First-principles data

r2SCAN on r2SCAN+rVV10 geometries predicts that a surface Cu atom (bonded to 9 Cu, and to Cl of the adsorbate; level with the adsorbate-free surface's top heavy atom; one of 3 alike) beside reacted SiCl2 (split into ClSi (on Cu) and Cl (on Cu)) on clean Cu(111) (surface concentration Γ = 1.14 nm⁻²) (remark: other products may be lower) has a Bader charge of Cu (ground state) of 0.14 e, a Bader charge of Cu (with the core hole, counting its charge) of 0.63 e and a range of the initial-state Cu 2p3/2 shifts over the like atoms (highest less lowest) of 0.11 eV.
scalar-relativistic r2SCAN gives the Ne + Al system (two neutral atoms in free space) (lowest-energy electronic state found) a highest occupied orbital energy (0.4 Å apart) of -5.72 eV, a highest occupied orbital energy (0.45 Å apart) of -5.27 eV, a highest occupied orbital energy (0.5 Å apart) of -4.91 eV, a highest occupied orbital energy (0.6 Å apart) of -4.33 eV, a highest occupied orbital energy (0.7 Å apart) of -4.12 eV and a highest occupied orbital energy (0.8 Å apart) of -3.08 eV.
HSE06 (relaxed in HSE06) gives the +2 charge state of the peroxide created when holes self-trap in an amorphous InGaZnO4 model cooled at 3 K/ps (remark: a learned potential made the glass; not checked against measurements, and a related check on crystals missed) a standard deviation over sites at the top of the valence band of the effective correlation energy U of 0.45 eV.
transition-state theory on HSE06-D3(BJ)//r2SCAN+rVV10 predicts that the reaction O-H* + Zr(NMe2)4 → O-Zr(NMe2)3* + HNMe2 (Zr(NMe2)4 = tetrakis(dimethylamido)zirconium) on Cu2O(100) with 5.6 bridging OH per nm² (a model of copper's native oxide) (1.43 nm² cell, gas at 10 Pa) (remark: r2SCAN+rVV10 missed its lab check on sticking probabilities; a higher saddle may lie on the way; an upper limit; includes a rearrangement of the surface; no saddle was found) has a log10 of the net rate per site in s⁻¹, ignoring competing reactions (150 °C) of 4.2, a log10 of the net rate per site in s⁻¹, ignoring competing reactions (250 °C) of 4.1, a log10 of the net rate per site in s⁻¹, ignoring competing reactions (350 °C) of 4.1 and a log10 of the net rate per site in s⁻¹, ignoring competing reactions (450 °C) of 4.1.
GGA-PBEsol gives adsorbed Ir cluster of size n = 6 on Ru(0001) (no reaction with the surface) (remark: the same calculation in r2SCAN+rVV10 missed its lab check; a larger cell may hold a lower, longer shape) an energy of the heaped or upright form less the flat-lying form of 1.76 eV.
r2SCAN+rVV10 gives SiH3(NMe2) adsorbed on TiN(111), with a full layer of NH in the places of the next N (non-dissociative adsorption, θ = 1.08 nm⁻²) (remark: not checked against measurements; an idealized termination) an adsorption energy (negative if bound) of -0.48 eV.
scalar-relativistic Hartree-Fock gives the Ge + Nb system (two neutral atoms in free space) (lowest electronic state found, classical scattering, repulsive part of the potential, vs. center-of-mass energy) (remark: not checked against measurements) a momentum-transfer cross section (at 100 eV) of 4.47 Å², a momentum-transfer cross section (at 300 eV) of 2.73 Å², a momentum-transfer cross section (at 1000 eV) of 1.46 Å² and a momentum-transfer cross section (at 3000 eV) of 0.784 Å².
ωB97M-V//ωB97X-D3(BJ) predicts that the protonolysis reaction RuOF4(g) + HCl(g) → RuOClF3(g) + HF(g) (remark: this method missed its lab check on activation energies; part of the path wasn't followed, so the barrier may be higher) has an activation enthalpy at 298 K (from separated reactants, singlet path) of 40.1 kJ/mol.